First-principles data

Q: What does r2SCAN give for CrNi2 in I4/mmm, no. 139?
A: The shortest Ni–Ni distance is 2.46 Å and the shortest Cr–Cr distance is 2.50 Å.